{"formula": "La₃BiO", "sg": "R3̄m, No. 166", "case": "Ge_{Bi}, substitution level 1/7", "xc": "PBEsol", "substitution energy [eV]": 0.42}
{"formula": "AgMnTiS₄", "sg": "Imma, No. 74", "case": "In_{Ti}, substitution level 1/4", "xc": "HSE06", "remark": "doubtful", "substitution energy [eV]": 3.51}
{"formula": "Hf3RhCu2Al3", "sg": "P31m", "case": "Fe substituting for Rh, 1 in 6", "xc": "mBEEF", "remark": "doubtful: it includes the strain energy of another functional's geometry", "substitution energy [eV]": 2.12}
{"formula": "L12 CrPd₃", "sg": "Pm3̄m, No. 221", "case": "Co_{Cr}, substitution level 1/8", "xc": "r2SCAN", "remark": "doubtful: it includes the strain energy of another functional's geometry", "substitution energy [eV]": 0.89}
{"formula": "ordered In₀.₃₇₅Ga₀.₆₂₅As₀.₈₇₅Sb₀.₁₂₅", "sg": "P1, No. 1", "case": "Pb_{Ga} (site 2 of 5), substitution level 1/10", "xc": "LDA", "remark": "doubtful: it includes the strain energy of another functional's geometry", "substitution energy [eV]": 1.18}
{"formula": "6R-TaS₂", "case": "Ca_{Ta} (site 2 of 2), substitution level 1/8", "xc": "rVV10", "substitution energy [eV]": 0.81}
{"formula": "ordered Cd₀.₂Zn₀.₈O", "sg": "I4̄, No. 82", "case": "N_{O} (next to 1 Cd and 3 Zn), substitution level 1/15", "xc": "SevenNet-0 (machine-learned potential)", "substitution energy [eV]": 4.27}
{"formula": "Ca₄Cu", "sg": "Cc, No. 9", "case": "Li_{Cu}, substitution level 1/6", "xc": "optB88-vdW", "remark": "doubtful: it includes the strain energy of another functional's geometry", "substitution energy [eV]": 0.52}
{"formula": "CsRbOsO₄", "sg": "I4̄, No. 82", "case": "Ca_{Rb}, substitution level 1/4", "xc": "PBEsol", "substitution energy [eV]": -1.45}
{"formula": "BaHBr₂", "sg": "P2/m, No. 10", "case": "Sr_{Ba} (10-fold site), substitution level 1/8", "xc": "PBEsol", "substitution energy [eV]": 0.40}
{"formula": "SrCu₃Si₂", "sg": "P6₃/mmc, No. 194", "case": "As_{Si}, substitution level 1/12", "xc": "HSE06", "substitution energy [eV]": -0.63}
{"formula": "InGa5N2As4", "sg": "Pm", "case": "Bi substituting for As (site 3 of 4), 1 in 8", "xc": "r2SCAN", "substitution energy [eV]": 1.57}
{"formula": "wurtzite MgTe", "sg": "P63mc", "case": "Hg substituting for Mg, 1 in 18", "xc": "MACE-MPA-0 (machine-learned potential)", "substitution energy [eV]": 1.48}
{"formula": "cubic Y₂O₃", "sg": "Ia3̄, No. 206", "case": "Pd_{Y} (site 1 of 2), substitution level 1/16", "xc": "r2SCAN", "substitution energy [eV]": 9.51}
{"formula": "KAsS₃", "sg": "P1, No. 1", "case": "Cl_{S} (2-fold site), substitution level 1/18", "xc": "r2SCAN", "substitution energy [eV]": 0.09}
{"formula": "chalcopyrite CdGeP₂", "case": "As_{Ge}, substitution level 1/8", "xc": "HSE06", "remark": "doubtful: it includes the strain energy of another functional's geometry", "substitution energy [eV]": 1.68}
{"formula": "Fe₃Al₂Si₃", "sg": "P1̄, No. 2", "case": "Sn_{Si} (6-fold site), substitution level 1/12", "xc": "OFR2", "remark": "doubtful: it includes the strain energy of another functional's geometry", "substitution energy [eV]": 1.50}
{"formula": "wurtzite-stannite Cu₂CdGeS₄", "sg": "Pmn2₁, No. 31", "case": "As_{S} (site 2 of 3), substitution level 1/16", "xc": "r2SCAN", "substitution energy [eV]": 1.57}
{"formula": "BaIr₂Sn₂", "sg": "Cmme, No. 67", "case": "Ge_{Sn} (4-fold site), substitution level 1/12", "xc": "PBEsol", "substitution energy [eV]": -0.02}
{"formula": "Y₂Pt₃PdGa₄", "sg": "C222, No. 21", "case": "Zn_{Ga} (site 2 of 3), substitution level 1/12", "xc": "r2SCAN", "substitution energy [eV]": 0.41}
{"formula": "Ag₂GaBO₄", "sg": "I4̄, No. 82", "case": "Zn_{Ga}, substitution level 1/5", "xc": "r2SCAN", "substitution energy [eV]": 2.27}
{"formula": "Nb₃Te", "sg": "Pm3̄n, No. 223", "case": "Na_{Nb}, substitution level 1/24", "xc": "PBEsol", "substitution energy [eV]": 2.60}
{"formula": "VNi", "sg": "P4/nmm", "case": "Co substituting for Ni, 1 in 16", "xc": "rMS-RPBEl", "remark": "doubtful: it includes the strain energy of another functional's geometry", "substitution energy [eV]": 0.17}
{"formula": "La₄Rh", "sg": "I4₁/amd, No. 141", "case": "Ca_{La}, substitution level 1/24", "xc": "PBEsol", "substitution energy [eV]": 0.16}